PBE+D3(BJ) gives the point defect Bi(Sb)× in a sheet of BiSbTe₃ (20 atoms per supercell, pure elements as reference) (remark: doubtful: it includes the strain energy of another functional's geometry) a defect formation energy of -0.29 eV.
r²SCAN predicts that the point defect Teᵢ× in ordered WSe₁.₇₅Te₀.₂₅ (P3m1) (36 atoms per supercell, pure elements as reference) (remark: doubtful: it includes the strain energy of another functional's geometry) has a defect formation energy of 3.88 eV.
GGA-PBE predicts that the point defect Ni(Ta)× in Ni₄TaTi (F-43m) (24 atoms per supercell, pure elements as reference) has a defect formation energy of -0.27 eV.
GGA-PBEsol predicts that the point defect Bᵢ× in tungsten mononitride (P3m1) (in-plane strain: +1% biaxial, plane: (0001), cell size: 36 atoms, μ_W at the W-rich limit) has a defect formation energy of 3.01 eV.
PBEsol+D3(BJ) gives the point defect V(Ge)× (site 10 of 10) in SnGe₁₀Si (Pm) (24 atoms per supercell, pure elements as reference) (remark: doubtful: it includes the strain energy of another functional's geometry) a defect formation energy of 1.57 eV.
GGA-PBEsol predicts that the point defect Zr(W)× in WZrC (P3m1) (27 atoms per supercell, pure elements as reference) (remark: doubtful: it includes the strain energy of another functional's geometry) has a defect formation energy of -0.81 eV.
GGA-PBEsol predicts that the point defect Scᵢ× in Sc₄O₃S₃ (R32) (30 atoms per supercell, pure elements as reference) (remark: doubtful: the cell isn't fully relaxed) has a defect formation energy of -0.67 eV.
PET-OMAD-S+D3(BJ) (machine-learned potential) predicts that a neutral Mo-on-Si antisite (next to 3 Mo, 5 Si and 2 W) in W2MoSi6 (C222) (36-atom cell, from the pure elements) has a defect formation energy of 2.67 eV.
LDA gives the point defect V(Mo)× in MoWSe₂Te₂ (P3m1) (24 atoms per supercell, pure elements as reference) (remark: doubtful: it includes the strain energy of another functional's geometry) a defect formation energy of 4.02 eV.
PET-OMAD-S (machine-learned potential) gives the point defect V(Ti)× (3-fold site) in Ti₂OSSe (P-6m2) (30 atoms per supercell, pure elements as reference) (remark: doubtful: it includes the strain energy of another functional's geometry) a defect formation energy of 2.14 eV.
PET-OMat-S (machine-learned potential) gives the point defect V(Ge)× (site 6 of 8) in ordered Sn₀.₁₂₅Si₀.₃₇₅Ge₀.₅ (Cm) (48 atoms per supercell, pure elements as reference) a defect formation energy of 2.55 eV.
MACE-MPA-0+D3(BJ) (machine-learned potential) gives the point defect V(S)× (site 2 of 4) in Mo₃WS₄Se₄ (P3m1) (36 atoms per supercell, pure elements as reference) a defect formation energy of 3.11 eV.
GGA-PBE predicts that a neutral Te vacancy (site 1 of 5) in Sb4Te5Se (P1) (30-atom cell, from the pure elements) (remark: doubtful: it includes the strain energy of another functional's geometry) has a defect formation energy of 0.98 eV.
GGA-PBEsol gives the point defect Znᵢ× in InZnScO₄ (R3m) (28 atoms per supercell, pure elements as reference) a defect formation energy of 3.27 eV.
LDA predicts that the point defect V(Mg)× in orthorhombic magnesium germanium nitride (32 atoms per supercell, pure elements as reference) has a defect formation energy of 7.11 eV.
GGA-PBEsol predicts that the point defect V(Si)× in Ge₂Si (I-4m2) (in the silicon-rich limit, using a cell of 30 atoms) (remark: doubtful: it includes the strain energy of another functional's geometry) has a defect formation energy of 2.79 eV.